First-principles data

WC run on hexagonal Pd2AgCu2In [P-6m2, no. 187], 8 GPa finished: calculated band gap Eg = 0.00 eV
HSE06 run on hexagonal HfPdGa [P-62m, no. 189] finished: calculated band gap Eg = 0.00 eV
HSE06 run on tetragonal Ir4Cu3Al [I4/mmm, no. 139] finished: calculated band gap Eg = 0.00 eV
HSE06 run on tetragonal Ag2InAsTe4 [I-4, no. 82] finished: calculated band gap Eg = 1.03 eV
AM05 run on tetragonal CsCd4Bi3 [P4/mmm, no. 123] finished: calculated band gap Eg = 0.00 eV
HSE06 run on cubic Li6Bi2SC4O16 [Fd-3, no. 203] finished: calculated band gap Eg = 0.00 eV
LDA run on orthorhombic dicobalt carbide (Co2C) [Pnnm, no. 58], -2.25% [100] uniaxial strain finished: calculated band gap Eg = 0.00 eV
vdW-DF run on rhombohedral Pt2CuAl4 [R-3m, no. 166] finished: calculated band gap Eg = 0.00 eV
M08-HX run on monoclinic C7H8S [P21, no. 4], +3.6% (010) biaxial strain, out-of-plane dimension fixed finished: calculated band gap Eg = 6.81 eV
HSE12s run on tetragonal YAg2Pb2 [I4/mmm, no. 139] finished: calculated band gap Eg = 0.00 eV
MGGAC run on monoclinic C5H11NO2 [P21/c, no. 14], 4 GPa finished: calculated band gap Eg = 6.81 eV
PBEsol run on tetragonal CaAuP [I-4m2, no. 119] finished: calculated band gap Eg = 0.00 eV
mBEEF run on orthorhombic Ag3BiO4 [Aem2, no. 39] finished: calculated band gap Eg = 0.00 eV
HSE06+D3(BJ) run on monoclinic Nb2Sn3S10 [C2/m, no. 12] finished: calculated band gap Eg = 0.46 eV
evGW@r2SCAN run on monoclinic phosphorus pentachloride (PCl5) [P21/c, no. 14] finished: calculated band gap Eg = 6.27 eV
r2SCAN run on rhombohedral Ti3IrNi3Si5 [R3m, no. 160], (0001) in-plane biaxial strain of +1% finished: calculated band gap Eg = 0.00 eV